Calculated properties

1. LaCrP2O8 (space group P-3): r2SCAN+U average atomic basin volume of lanthanum from Bader analysis 18.1 Å3, average atomic basin volume of chromium from Bader analysis 7.6 Å3, average atomic basin volume of phosphorus from Bader analysis 2.7 Å3, average atomic basin volume of oxygen from Bader analysis 14.0 Å3